Relaxed structures from a DFT study of the reaction O-AlMe(OiPr)* + H2O → O-Al(OH)(OiPr)* + CH4 (co-reactant's ligand exchange; following O-H* + AlMe2(OiPr) → O-AlMe(OiPr)* + CH4; the grafted Al is bonded to two O and one OH of the surface) on hydroxylated monoclinic ZrO2(001), with 7.5 bridging OH per nm²

They can include metastable forms, forms that only their symmetry keeps from distorting, and reference structures, such as a clean host or a free molecule. Many lattices were held, and may come from another functional. Learned potentials proposed many of the starting structures, and made any amorphous part.

A slab (1 Al, 4 C, 27 H, 74 O and 32 Zr atoms), relaxed in r2SCAN+rVV10 with the first 36 atoms held:
138
Lattice="10.2553 0 0 0 10.4642 0 0 0 27.5" pbc="T T F"
H 3.344 1.965 6.001
H 8.471 1.965 6.001
H 3.344 7.197 6
H 8.47 7.197 6.002
O 3.894 1.322 6.456
O 9.021 1.323 6.457
O 3.893 6.554 6.456
O 9.021 6.554 6.457
H 0.603 0.282 6.557
H 5.73 0.278 6.562
H 0.602 5.511 6.561
H 5.73 5.51 6.561
O 4.349 3.903 6.783
O 9.478 3.904 6.783
O 4.349 9.136 6.783
O 9.477 9.136 6.783
O 1.222 0.825 7.076
O 6.349 0.824 7.077
O 1.222 6.057 7.077
O 6.349 6.056 7.077
Zr 3.026 5.014 7.702
Zr 8.153 5.014 7.702
Zr 3.026 10.246 7.702
Zr 8.154 10.246 7.702
Zr 5.121 2.435 7.93
Zr 10.249 2.435 7.93
Zr 5.122 7.667 7.93
Zr 10.249 7.667 7.93
O 1.74 3.493 8.247
O 6.868 3.492 8.246
O 1.74 8.725 8.247
O 6.868 8.724 8.246
O 3.649 1.244 9.036
O 8.777 1.244 9.037
O 3.649 6.476 9.036
O 8.777 6.476 9.037
O 4.075 3.926 9.339
O 9.195 3.923 9.339
O 4.073 9.158 9.337
O 9.196 9.154 9.338
O 0.864 1.638 9.835
O 5.988 1.643 9.847
O 0.863 6.869 9.831
O 5.988 6.874 9.853
Zr 2.503 2.795 10.235
Zr 7.622 2.809 10.247
Zr 2.5 8.027 10.232
Zr 7.627 8.037 10.245
Zr 4.769 0.221 10.677
Zr 9.888 0.225 10.671
Zr 4.773 5.449 10.685
Zr 9.885 5.458 10.669
O 1.319 4.287 10.976
O 6.447 4.285 11.015
O 1.314 9.513 10.982
O 6.445 9.515 11.003
O 3.194 1.333 11.629
O 8.311 1.342 11.639
O 3.198 6.572 11.628
O 8.311 6.569 11.641
O 3.659 3.871 11.92
O 8.789 3.89 11.931
O 3.661 9.113 11.916
O 8.788 9.113 11.927
O 0.405 0.933 12.538
O 0.418 6.173 12.525
O 5.535 0.919 12.576
O 5.524 6.146 12.598
Zr 2.087 4.993 12.848
Zr 7.246 5 12.926
Zr 2.082 10.226 12.862
Zr 7.242 10.227 12.897
Zr 4.351 2.407 13.312
Zr 9.452 2.415 13.31
Zr 9.451 7.627 13.315
Zr 4.357 7.672 13.294
O 0.885 3.547 13.65
O 6.005 3.552 13.7
O 0.884 8.768 13.672
O 6.021 8.776 13.687
O 2.763 1.28 14.219
O 7.88 1.309 14.244
O 2.779 6.52 14.224
O 7.888 6.549 14.251
O 3.222 3.98 14.498
O 8.36 3.991 14.548
O 3.207 9.215 14.498
O 8.359 9.232 14.538
O 10.224 1.694 15.224
O 10.25 6.905 15.216
O 5.02 1.784 15.346
O 5.023 7.039 15.344
Zr 1.702 7.975 15.525
Zr 1.662 2.8 15.554
Zr 6.834 2.787 15.615
Zr 6.84 8.028 15.622
Zr 3.864 5.433 15.789
Zr 3.749 0.236 15.868
Zr 8.926 0.257 15.936
Zr 8.987 5.452 16.029
O 0.468 9.494 16.344
O 0.546 4.285 16.416
O 5.637 4.474 16.403
O 5.582 9.679 16.417
H 6.282 5.149 16.749
O 7.436 1.245 16.769
O 2.381 1.333 16.826
O 2.397 6.424 16.84
O 7.429 6.482 16.764
H 6.216 10.344 16.779
H 1.047 9.911 16.998
O 8.061 3.803 17.116
O 2.932 3.948 17.092
O 2.891 9.072 17.061
O 8.077 9.097 17.114
H 8.731 8.462 17.429
H 8.635 3.152 17.538
H 3.471 8.473 17.54
H 3.403 3.345 17.675
H 0.793 1.246 17.777
Al 1.38 5.197 17.757
O 10.066 1.2 17.901
O 10.005 6.085 17.912
H 8.465 7.177 18.679
H 9.887 0.879 18.792
H 0.335 8.463 18.917
C 9.37 6.685 19.053
H 8.211 4.94 19.516
C 1.956 4.699 19.581
H 3.046 4.809 19.661
C 0.025 7.733 19.673
H 1.753 3.632 19.758
C 8.888 5.626 20.031
H 0.928 7.285 20.095
H 1.526 5.234 20.43
H 9.716 5.055 20.453
H 9.754 8.264 20.472
H 8.34 6.099 20.852

A slab (1 Al, 4 C, 27 H, 74 O and 32 Zr atoms), relaxed in r2SCAN+rVV10 with the first 36 atoms held:
138
Lattice="10.2553 0 0 0 10.4642 0 0 0 27.5" pbc="T T F"
H 3.344 1.965 6.001
H 8.471 1.965 6.001
H 3.344 7.197 6
H 8.47 7.197 6.002
O 3.894 1.322 6.456
O 9.021 1.323 6.457
O 3.894 6.554 6.456
O 9.021 6.554 6.456
H 0.603 0.282 6.557
H 5.73 0.278 6.562
H 0.602 5.511 6.561
H 5.73 5.51 6.561
O 4.349 3.903 6.783
O 9.478 3.904 6.783
O 4.349 9.136 6.783
O 9.477 9.136 6.783
O 1.222 0.825 7.076
O 6.349 0.824 7.078
O 1.222 6.057 7.077
O 6.349 6.056 7.077
Zr 3.026 5.014 7.702
Zr 8.153 5.014 7.702
Zr 3.026 10.246 7.702
Zr 8.154 10.246 7.702
Zr 5.121 2.435 7.93
Zr 10.249 2.435 7.93
Zr 5.122 7.667 7.93
Zr 10.249 7.667 7.93
O 1.74 3.493 8.247
O 6.868 3.492 8.246
O 1.74 8.725 8.247
O 6.868 8.724 8.246
O 3.649 1.244 9.036
O 8.777 1.244 9.037
O 3.649 6.476 9.036
O 8.777 6.476 9.036
O 4.071 3.926 9.346
O 9.199 3.925 9.343
O 4.068 9.156 9.332
O 9.201 9.155 9.33
O 0.866 1.637 9.835
O 5.986 1.65 9.844
O 0.864 6.866 9.84
O 5.985 6.879 9.854
Zr 2.498 2.802 10.242
Zr 7.623 2.808 10.243
Zr 2.499 8.03 10.234
Zr 7.634 8.03 10.237
Zr 4.757 0.225 10.667
Zr 9.887 0.224 10.668
Zr 4.776 5.451 10.688
Zr 9.896 5.453 10.681
O 1.322 4.283 11.006
O 6.462 4.301 10.995
O 1.305 9.504 10.995
O 6.445 9.52 10.972
O 3.186 1.341 11.626
O 8.315 1.341 11.624
O 3.192 6.572 11.645
O 8.32 6.563 11.644
O 3.666 3.881 11.942
O 8.8 3.886 11.938
O 3.653 9.117 11.905
O 8.786 9.103 11.904
O 0.406 0.94 12.54
O 5.523 0.915 12.552
O 5.526 6.139 12.592
O 0.425 6.167 12.56
Zr 7.222 10.225 12.85
Zr 2.109 4.994 12.895
Zr 7.244 4.991 12.918
Zr 2.088 10.235 12.865
Zr 4.357 2.414 13.316
Zr 9.478 2.428 13.31
Zr 9.455 7.626 13.313
Zr 4.331 7.658 13.293
O 6.064 3.489 13.637
O 0.91 3.541 13.68
O 0.842 8.814 13.714
O 5.994 8.784 13.657
O 2.778 1.288 14.216
O 7.909 1.286 14.207
O 2.748 6.541 14.272
O 7.887 6.534 14.26
O 3.188 9.216 14.48
O 8.325 9.21 14.465
O 3.251 4 14.561
O 8.383 3.985 14.562
O 5.1 1.721 15.299
O 10.24 1.69 15.267
O 5.026 7.038 15.279
O 10.177 6.991 15.288
Zr 6.879 2.741 15.575
Zr 1.683 2.796 15.598
Zr 1.667 8.027 15.574
Zr 6.834 8.012 15.561
Zr 3.802 0.217 15.848
Zr 8.95 0.188 15.824
Zr 3.846 5.505 15.891
Zr 8.958 5.453 16.052
O 5.614 4.367 16.243
O 0.486 4.27 16.445
O 5.648 9.66 16.41
O 0.526 9.658 16.46
H 6.254 4.993 16.652
O 2.498 1.344 16.8
O 7.618 1.252 16.774
O 2.251 6.441 16.839
O 7.326 6.454 16.781
H 6.281 10.276 16.835
H 1.154 10.256 16.912
O 2.986 9.034 17.029
O 8.133 9.035 17.016
O 7.971 3.83 17.137
O 2.876 3.985 17.161
H 8.762 8.43 17.424
H 3.576 8.418 17.481
H 8.513 3.18 17.594
H 3.312 3.341 17.728
Al 1.308 5.203 17.784
H 5.822 6.459 17.792
O 4.837 6.434 17.913
O 9.906 6.05 17.955
H 8.375 7.168 18.697
H 4.649 6.016 18.761
H 0.241 8.475 18.866
C 9.285 6.692 19.081
C 1.868 4.755 19.632
H 8.152 4.948 19.619
C 10.196 7.769 19.648
H 2.964 4.761 19.724
H 1.576 3.718 19.857
C 8.821 5.666 20.102
H 0.848 7.342 20.079
H 9.675 8.33 20.429
H 9.657 5.122 20.542
H 1.486 5.362 20.454
H 8.273 6.164 20.908

A slab (1 Al, 3 C, 23 H, 74 O and 32 Zr atoms), relaxed in r2SCAN+rVV10 with the first 36 atoms held:
133
Lattice="10.2553 0 0 0 10.4642 0 0 0 27.5" pbc="T T F"
H 3.344 1.965 6.001
H 8.471 1.965 6.001
H 3.344 7.197 6
H 8.47 7.197 6.002
O 3.894 1.322 6.456
O 9.021 1.323 6.457
O 3.893 6.554 6.456
O 9.021 6.554 6.457
H 0.603 0.282 6.557
H 5.73 0.278 6.562
H 0.602 5.511 6.561
H 5.73 5.51 6.561
O 4.349 3.903 6.783
O 9.478 3.904 6.783
O 4.349 9.136 6.783
O 9.477 9.136 6.783
O 1.222 0.825 7.076
O 6.349 0.824 7.077
O 1.222 6.057 7.077
O 6.349 6.056 7.077
Zr 3.026 5.014 7.702
Zr 8.153 5.014 7.702
Zr 3.026 10.246 7.702
Zr 8.154 10.246 7.702
Zr 5.121 2.435 7.93
Zr 10.249 2.435 7.93
Zr 5.122 7.667 7.93
Zr 10.249 7.667 7.93
O 1.74 3.493 8.247
O 6.868 3.492 8.246
O 1.74 8.725 8.247
O 6.868 8.724 8.246
O 3.649 1.244 9.036
O 8.777 1.244 9.037
O 3.649 6.476 9.036
O 8.777 6.476 9.037
O 4.074 3.926 9.343
O 9.196 3.924 9.342
O 4.069 9.156 9.335
O 9.199 9.155 9.334
O 0.865 1.638 9.837
O 5.988 1.643 9.841
O 0.862 6.869 9.835
O 5.989 6.873 9.852
Zr 2.501 2.799 10.238
Zr 7.621 2.808 10.246
Zr 2.499 8.028 10.234
Zr 7.631 8.032 10.24
Zr 4.76 0.224 10.669
Zr 9.887 0.225 10.671
Zr 4.774 5.452 10.69
Zr 9.889 5.457 10.673
O 1.32 4.288 10.987
O 6.45 4.287 11.014
O 1.309 9.507 10.993
O 6.439 9.512 10.989
O 3.192 1.337 11.622
O 8.313 1.342 11.63
O 3.194 6.573 11.636
O 8.317 6.566 11.638
O 3.663 3.877 11.933
O 8.794 3.889 11.937
O 3.657 9.116 11.913
O 8.785 9.108 11.912
O 0.403 0.935 12.545
O 0.421 6.17 12.544
O 5.536 0.928 12.554
O 5.524 6.149 12.601
Zr 2.091 4.989 12.868
Zr 7.247 5.001 12.927
Zr 2.088 10.234 12.866
Zr 7.224 10.22 12.868
Zr 4.366 2.413 13.313
Zr 9.462 2.424 13.311
Zr 9.459 7.63 13.313
Zr 4.338 7.669 13.301
O 0.904 3.529 13.656
O 6.027 3.549 13.696
O 0.857 8.81 13.709
O 5.989 8.79 13.685
O 2.791 1.282 14.21
O 7.888 1.295 14.219
O 2.753 6.528 14.243
O 7.896 6.544 14.248
O 3.236 3.975 14.528
O 3.194 9.213 14.494
O 8.329 9.21 14.485
O 8.377 3.987 14.56
O 10.23 1.688 15.265
O 5.094 1.754 15.319
O 5.015 7.033 15.339
O 10.223 6.972 15.257
Zr 1.672 2.776 15.584
Zr 6.872 2.784 15.614
Zr 1.683 8.028 15.57
Zr 6.838 8 15.608
Zr 8.927 0.2 15.839
Zr 3.845 5.448 15.806
Zr 3.811 0.229 15.853
Zr 8.989 5.465 16.049
O 0.543 4.286 16.4
O 5.615 4.448 16.381
O 0.508 9.643 16.431
O 5.631 9.663 16.439
O 7.602 1.285 16.783
O 2.517 1.367 16.797
H 6.253 5.102 16.768
O 2.372 6.444 16.846
O 7.414 6.48 16.766
H 1.125 10.192 16.95
H 6.262 10.26 16.888
O 2.941 9.078 17.043
O 8.109 9.074 17.045
O 8.02 3.848 17.133
O 2.904 3.997 17.161
H 8.692 8.476 17.525
H 8.527 3.21 17.644
H 3.471 8.49 17.588
H 3.357 3.323 17.679
Al 1.367 5.197 17.743
O 10 6.066 17.912
H 8.512 7.198 18.729
H 0.448 8.431 18.89
C 9.422 6.692 19.076
O 1.657 4.888 19.42
H 8.263 4.965 19.616
H 2.451 4.443 19.711
C 0.138 7.708 19.652
H 1.025 7.202 20.039
C 8.975 5.649 20.084
H 9.833 5.088 20.455
H 9.92 8.259 20.47
H 8.475 6.139 20.924

A slab (1 Al, 3 C, 23 H, 74 O and 32 Zr atoms), relaxed in r2SCAN+rVV10 with the first 36 atoms held:
133
Lattice="10.2553 0 0 0 10.4642 0 0 0 27.5" pbc="T T F"
H 3.344 1.965 6.001
H 8.471 1.965 6.001
H 3.344 7.197 6
H 8.47 7.197 6.002
O 3.894 1.322 6.456
O 9.021 1.323 6.457
O 3.893 6.554 6.456
O 9.021 6.554 6.457
H 0.603 0.282 6.557
H 5.73 0.278 6.562
H 0.602 5.511 6.561
H 5.73 5.51 6.561
O 4.349 3.903 6.783
O 9.478 3.904 6.783
O 4.349 9.136 6.783
O 9.477 9.136 6.783
O 1.222 0.825 7.076
O 6.349 0.824 7.077
O 1.222 6.057 7.077
O 6.349 6.056 7.077
Zr 3.026 5.014 7.702
Zr 8.153 5.014 7.702
Zr 3.026 10.246 7.702
Zr 8.154 10.246 7.702
Zr 5.121 2.435 7.93
Zr 10.249 2.435 7.93
Zr 5.122 7.667 7.93
Zr 10.249 7.667 7.93
O 1.74 3.493 8.247
O 6.868 3.492 8.246
O 1.74 8.725 8.247
O 6.868 8.724 8.246
O 3.649 1.244 9.036
O 8.777 1.244 9.037
O 3.649 6.476 9.036
O 8.777 6.476 9.037
O 4.074 3.927 9.342
O 9.195 3.925 9.344
O 4.07 9.157 9.334
O 9.199 9.155 9.333
O 0.864 1.639 9.838
O 5.988 1.645 9.842
O 0.861 6.87 9.838
O 5.988 6.874 9.853
Zr 2.501 2.8 10.238
Zr 7.62 2.808 10.248
Zr 2.499 8.029 10.234
Zr 7.631 8.033 10.24
Zr 4.76 0.224 10.668
Zr 9.888 0.225 10.671
Zr 4.775 5.451 10.69
Zr 9.888 5.457 10.674
O 1.321 4.289 10.987
O 6.452 4.288 11.015
O 1.31 9.508 10.993
O 6.442 9.515 10.987
O 3.192 1.337 11.621
O 8.314 1.342 11.631
O 3.195 6.573 11.634
O 8.318 6.566 11.635
O 3.665 3.876 11.929
O 8.794 3.889 11.943
O 3.657 9.117 11.911
O 8.787 9.106 11.911
O 0.401 0.933 12.548
O 5.536 0.927 12.554
O 5.523 6.146 12.602
O 0.418 6.167 12.55
Zr 2.09 4.987 12.867
Zr 7.25 5.004 12.929
Zr 2.09 10.237 12.865
Zr 7.227 10.223 12.865
Zr 4.371 2.417 13.311
Zr 9.464 2.424 13.315
Zr 9.462 7.633 13.313
Zr 4.335 7.668 13.296
O 0.906 3.524 13.655
O 6.035 3.546 13.697
O 0.862 8.806 13.709
O 5.992 8.788 13.677
O 2.797 1.286 14.206
O 7.886 1.299 14.224
O 2.752 6.53 14.239
O 7.903 6.549 14.237
O 3.237 3.977 14.519
O 3.198 9.218 14.49
O 8.332 9.215 14.478
O 8.378 3.997 14.576
O 10.227 1.689 15.266
O 5.094 1.759 15.325
O 5.012 7.039 15.333
O 10.215 6.984 15.287
Zr 1.681 2.763 15.583
Zr 6.871 2.785 15.623
Zr 1.686 8.034 15.575
Zr 6.838 8 15.591
Zr 8.931 0.197 15.839
Zr 3.85 5.445 15.797
Zr 3.815 0.226 15.853
Zr 8.991 5.461 16.064
O 0.534 4.285 16.39
O 5.621 4.457 16.372
O 0.518 9.654 16.431
O 5.646 9.662 16.435
H 6.26 5.126 16.736
O 7.397 6.464 16.735
O 2.476 1.321 16.781
O 7.605 1.277 16.789
O 2.38 6.452 16.837
H 1.141 10.241 16.904
H 6.272 10.267 16.882
O 8.132 9.044 17.038
O 2.963 9.068 17.043
O 2.892 3.979 17.116
O 8.022 3.848 17.154
H 8.75 8.409 17.42
H 3.534 8.464 17.525
H 8.536 3.196 17.64
Al 1.399 5.178 17.711
H 3.285 3.485 17.844
O 10.032 6.058 17.982
H 7.795 7.529 19.011
H 10.19 8.596 18.959
O 1.911 4.716 19.303
H 7.672 5.784 19.255
C 9.706 6.511 19.313
H 1.313 7.614 19.471
C 8.218 6.681 19.551
C 0.24 7.775 19.616
H 10.031 5.719 20.002
H 1.516 5.029 20.113
H 8.063 6.849 20.621
H 0.077 8.093 20.649

A slab (1 Al, 3 C, 23 H, 74 O and 32 Zr atoms), relaxed in r2SCAN+rVV10 with the first 36 atoms held:
133
Lattice="10.2553 0 0 0 10.4642 0 0 0 27.5" pbc="T T F"
H 3.344 1.965 6.001
H 8.471 1.965 6.001
H 3.344 7.197 6
H 8.47 7.197 6.002
O 3.894 1.322 6.456
O 9.021 1.323 6.457
O 3.893 6.554 6.456
O 9.021 6.554 6.457
H 0.603 0.282 6.557
H 5.73 0.278 6.562
H 0.602 5.511 6.561
H 5.73 5.51 6.561
O 4.349 3.903 6.783
O 9.478 3.904 6.783
O 4.349 9.136 6.783
O 9.477 9.136 6.783
O 1.222 0.825 7.076
O 6.349 0.824 7.077
O 1.222 6.057 7.077
O 6.349 6.056 7.077
Zr 3.026 5.014 7.702
Zr 8.153 5.014 7.702
Zr 3.026 10.246 7.702
Zr 8.154 10.246 7.702
Zr 5.121 2.435 7.93
Zr 10.249 2.435 7.93
Zr 5.122 7.667 7.93
Zr 10.249 7.667 7.93
O 1.74 3.493 8.247
O 6.868 3.492 8.246
O 1.74 8.725 8.247
O 6.868 8.724 8.246
O 3.649 1.244 9.036
O 8.777 1.244 9.037
O 3.649 6.476 9.036
O 8.777 6.476 9.037
O 4.074 3.927 9.342
O 9.195 3.924 9.342
O 4.071 9.156 9.333
O 9.198 9.155 9.335
O 0.862 1.641 9.841
O 5.988 1.643 9.842
O 0.86 6.872 9.839
O 5.988 6.872 9.854
Zr 2.502 2.799 10.239
Zr 7.621 2.807 10.246
Zr 2.499 8.028 10.233
Zr 7.631 8.031 10.241
Zr 4.761 0.222 10.668
Zr 9.886 0.225 10.673
Zr 4.774 5.451 10.691
Zr 9.889 5.454 10.674
O 1.324 4.292 10.981
O 6.448 4.286 11.016
O 1.312 9.513 10.986
O 6.44 9.512 10.988
O 3.191 1.335 11.622
O 8.31 1.343 11.63
O 3.194 6.572 11.636
O 8.315 6.565 11.641
O 3.664 3.873 11.931
O 8.792 3.89 11.936
O 3.658 9.113 11.91
O 8.783 9.107 11.916
O 0.416 6.157 12.546
O 0.393 0.924 12.554
O 5.533 0.921 12.556
O 5.519 6.144 12.606
Zr 2.091 4.987 12.867
Zr 7.243 4.997 12.928
Zr 2.084 10.232 12.863
Zr 7.221 10.215 12.868
Zr 4.361 2.409 13.313
Zr 9.459 2.429 13.311
Zr 9.458 7.624 13.312
Zr 4.331 7.669 13.3
O 0.907 3.519 13.643
O 6.026 3.538 13.697
O 0.865 8.789 13.686
O 5.996 8.781 13.683
O 2.783 1.283 14.207
O 7.881 1.286 14.22
O 2.752 6.526 14.242
O 7.891 6.539 14.253
O 3.234 3.975 14.525
O 3.191 9.213 14.488
O 8.342 9.193 14.5
O 8.369 3.984 14.559
O 5.084 1.746 15.329
O 10.206 1.717 15.265
O 5.003 7.043 15.343
O 10.217 6.973 15.255
Zr 1.67 2.773 15.58
Zr 6.861 2.783 15.619
Zr 1.674 8.028 15.568
Zr 6.829 7.99 15.607
Zr 8.934 0.2 15.819
Zr 3.842 5.445 15.807
Zr 3.788 0.222 15.857
Zr 8.979 5.468 16.048
O 0.528 4.29 16.37
O 5.618 4.455 16.368
O 0.541 9.692 16.371
O 5.611 9.673 16.45
H 6.26 5.131 16.727
H 6.258 10.361 16.723
O 2.452 1.328 16.787
O 7.588 1.261 16.787
O 2.368 6.449 16.842
O 7.37 6.45 16.762
H 1.158 10.302 16.827
O 2.945 9.062 17.042
O 8.126 9.054 17.004
O 8.022 3.833 17.136
O 2.881 3.987 17.135
H 3.501 8.461 17.545
H 8.557 3.189 17.61
Al 1.374 5.176 17.714
H 3.272 3.466 17.844
O 10.008 6.043 17.902
H 7.808 9.203 17.899
H 8.636 7.37 18.58
H 0.596 8.427 18.763
C 9.462 6.791 19
O 1.815 4.701 19.323
C 0.247 7.751 19.549
H 8.137 5.198 19.571
C 8.882 5.847 20.038
H 1.116 7.218 19.95
H 1.3 4.967 20.082
H 10.073 8.355 20.355
H 9.65 5.212 20.491
H 8.398 6.413 20.84

A slab (1 Al, 3 C, 23 H, 74 O and 32 Zr atoms), relaxed in r2SCAN+rVV10 with the first 36 atoms held:
133
Lattice="10.2553 0 0 0 10.4642 0 0 0 27.5" pbc="T T F"
H 3.344 1.965 6.001
H 8.471 1.965 6.001
H 3.344 7.197 6
H 8.47 7.197 6.002
O 3.894 1.322 6.456
O 9.021 1.323 6.457
O 3.894 6.554 6.456
O 9.021 6.554 6.456
H 0.603 0.282 6.557
H 5.73 0.278 6.562
H 0.602 5.511 6.561
H 5.73 5.51 6.561
O 4.349 3.903 6.783
O 9.478 3.904 6.783
O 4.349 9.136 6.783
O 9.477 9.136 6.783
O 1.222 0.825 7.076
O 6.349 0.824 7.078
O 1.222 6.057 7.077
O 6.349 6.056 7.077
Zr 3.026 5.014 7.702
Zr 8.153 5.014 7.702
Zr 3.026 10.246 7.702
Zr 8.154 10.246 7.702
Zr 5.121 2.435 7.93
Zr 10.249 2.435 7.93
Zr 5.122 7.667 7.93
Zr 10.249 7.667 7.93
O 1.74 3.493 8.247
O 6.868 3.492 8.246
O 1.74 8.725 8.247
O 6.868 8.724 8.246
O 3.649 1.244 9.036
O 8.777 1.244 9.037
O 3.649 6.476 9.036
O 8.777 6.476 9.036
O 4.073 3.926 9.344
O 9.195 3.924 9.343
O 4.069 9.156 9.335
O 9.199 9.155 9.334
O 0.865 1.637 9.837
O 5.988 1.644 9.842
O 0.863 6.868 9.835
O 5.989 6.873 9.853
Zr 2.501 2.799 10.239
Zr 7.621 2.807 10.246
Zr 2.499 8.028 10.234
Zr 7.631 8.033 10.24
Zr 4.76 0.224 10.669
Zr 9.887 0.225 10.672
Zr 4.774 5.452 10.69
Zr 9.889 5.456 10.673
O 1.321 4.287 10.989
O 6.451 4.288 11.014
O 1.309 9.507 10.994
O 6.44 9.513 10.99
O 3.192 1.337 11.623
O 8.313 1.342 11.63
O 3.194 6.573 11.636
O 8.317 6.566 11.638
O 3.663 3.878 11.935
O 8.795 3.889 11.938
O 3.657 9.116 11.914
O 8.785 9.109 11.913
O 0.403 0.935 12.546
O 0.421 6.169 12.544
O 5.536 0.928 12.555
O 5.525 6.148 12.601
Zr 2.091 4.989 12.87
Zr 7.248 5.001 12.927
Zr 2.088 10.235 12.867
Zr 7.224 10.221 12.869
Zr 4.367 2.414 13.314
Zr 9.463 2.425 13.313
Zr 9.459 7.631 13.314
Zr 4.338 7.669 13.301
O 0.904 3.53 13.659
O 6.028 3.549 13.697
O 0.858 8.81 13.71
O 5.99 8.789 13.684
O 2.791 1.283 14.211
O 7.89 1.295 14.221
O 2.754 6.528 14.245
O 7.898 6.543 14.248
O 3.237 3.975 14.532
O 3.195 9.214 14.494
O 8.33 9.21 14.486
O 8.377 3.986 14.561
O 10.231 1.689 15.268
O 5.095 1.755 15.321
O 5.016 7.033 15.34
O 10.224 6.972 15.258
Zr 1.672 2.778 15.587
Zr 6.873 2.785 15.616
Zr 1.684 8.028 15.57
Zr 6.839 8.001 15.608
Zr 8.928 0.2 15.84
Zr 3.845 5.448 15.81
Zr 3.812 0.23 15.854
Zr 8.989 5.465 16.049
O 0.544 4.289 16.403
O 5.616 4.449 16.383
O 0.509 9.643 16.433
O 5.635 9.667 16.435
O 7.603 1.285 16.785
O 2.519 1.37 16.8
H 6.255 5.102 16.769
O 2.371 6.445 16.847
O 7.414 6.48 16.765
H 6.266 10.266 16.882
O 2.944 9.077 17.042
O 8.111 9.073 17.047
H 1.127 10.191 16.95
O 8.022 3.848 17.135
O 2.905 3.999 17.166
H 8.696 8.472 17.521
H 8.528 3.21 17.647
H 3.47 8.49 17.592
H 3.356 3.322 17.681
Al 1.366 5.201 17.747
O 9.996 6.066 17.916
H 8.492 7.176 18.732
H 0.407 8.441 18.901
C 9.407 6.682 19.081
O 1.66 4.9 19.425
H 8.27 4.938 19.616
H 2.462 4.466 19.713
C 0.107 7.711 19.661
H 1.002 7.218 20.047
C 8.975 5.63 20.085
H 9.841 5.077 20.452
H 9.88 8.252 20.479
H 8.471 6.11 20.929

A slab (1 Al, 3 C, 23 H, 74 O and 32 Zr atoms), relaxed in r2SCAN+rVV10 with the first 36 atoms held:
133
Lattice="10.2553 0 0 0 10.4642 0 0 0 27.5" pbc="T T F"
H 3.344 1.965 6.001
H 8.471 1.965 6.001
H 3.344 7.197 6
H 8.47 7.197 6.002
O 3.894 1.322 6.456
O 9.021 1.323 6.457
O 3.894 6.554 6.456
O 9.021 6.554 6.456
H 0.603 0.282 6.557
H 5.73 0.278 6.562
H 0.602 5.511 6.561
H 5.73 5.51 6.561
O 4.349 3.903 6.783
O 9.478 3.904 6.783
O 4.349 9.136 6.783
O 9.477 9.136 6.783
O 1.222 0.825 7.076
O 6.349 0.824 7.078
O 1.222 6.057 7.077
O 6.349 6.056 7.077
Zr 3.026 5.014 7.702
Zr 8.153 5.014 7.702
Zr 3.026 10.246 7.702
Zr 8.154 10.246 7.702
Zr 5.121 2.435 7.93
Zr 10.249 2.435 7.93
Zr 5.122 7.667 7.93
Zr 10.249 7.667 7.93
O 1.74 3.493 8.247
O 6.868 3.492 8.246
O 1.74 8.725 8.247
O 6.868 8.724 8.246
O 3.649 1.244 9.036
O 8.777 1.244 9.037
O 3.649 6.476 9.036
O 8.777 6.476 9.036
O 9.204 3.931 9.329
O 4.075 9.158 9.332
O 9.197 9.151 9.33
O 4.071 3.926 9.353
O 5.99 1.645 9.839
O 0.853 1.665 9.863
O 0.85 6.896 9.861
O 5.98 6.875 9.858
Zr 7.625 2.81 10.229
Zr 2.509 8.028 10.238
Zr 7.627 8.026 10.235
Zr 2.496 2.815 10.256
Zr 4.76 0.23 10.666
Zr 9.896 0.208 10.663
Zr 4.755 5.454 10.702
Zr 9.902 5.453 10.671
O 1.36 4.345 10.97
O 6.448 4.295 10.995
O 1.339 9.525 10.968
O 6.442 9.517 10.982
O 3.191 1.347 11.636
O 8.316 1.34 11.616
O 8.329 6.569 11.628
O 3.185 6.579 11.655
O 8.802 3.876 11.885
O 3.675 9.116 11.913
O 8.785 9.107 11.906
O 3.67 3.896 11.971
O 5.533 0.926 12.549
O 0.37 0.842 12.559
O 0.386 6.107 12.618
O 5.534 6.153 12.601
Zr 2.073 4.964 12.934
Zr 7.256 4.999 12.88
Zr 2.112 10.235 12.864
Zr 7.213 10.22 12.86
Zr 9.465 2.398 13.242
Zr 4.374 2.423 13.334
Zr 4.341 7.668 13.302
Zr 9.48 7.664 13.302
O 1.009 3.334 13.488
O 6.053 3.54 13.671
O 0.922 8.765 13.665
O 6.005 8.779 13.684
O 2.791 1.263 14.245
O 7.9 1.287 14.205
O 7.923 6.531 14.229
O 2.79 6.513 14.266
O 8.417 3.986 14.467
O 3.228 9.211 14.508
O 8.334 9.214 14.477
O 3.282 3.928 14.624
O 10.202 1.69 15.226
O 5.17 1.724 15.281
O 10.155 7.169 15.324
O 5.051 7.035 15.363
Zr 1.609 2.715 15.559
Zr 6.937 2.775 15.579
Zr 1.721 8.032 15.58
Zr 6.869 7.994 15.608
O 0.777 4.628 15.749
Zr 8.935 0.179 15.839
Zr 3.899 5.452 15.839
Zr 3.867 0.25 15.86
Zr 9.033 5.488 15.893
O 5.719 4.442 16.34
O 0.555 9.697 16.421
O 5.668 9.655 16.447
O 7.613 1.262 16.773
O 2.722 1.523 16.832
H 6.344 5.092 16.751
O 7.508 6.489 16.758
O 2.387 6.483 16.852
H 6.299 10.269 16.878
O 8.225 3.832 17.012
H 1.155 10.171 17.019
O 2.948 9.137 17.075
O 8.145 9.061 17.07
Al 1.38 4.985 17.395
H 8.734 8.391 17.433
H 8.873 3.281 17.473
O 3.11 4.305 17.513
H 3.503 8.535 17.58
O 0.808 3.206 17.713
H 3.31 3.363 17.65
O 10.145 5.831 17.88
H 1.265 2.618 18.324
H 0.19 8.29 18.815
H 8.584 6.604 18.923
C 9.621 6.305 19.124
C 0.173 7.508 19.58
H 9.053 4.331 19.784
H 1.212 7.218 19.776
C 9.623 5.187 20.15
H 0.393 4.859 20.362
H 10.012 7.932 20.498
H 9.181 5.529 21.09
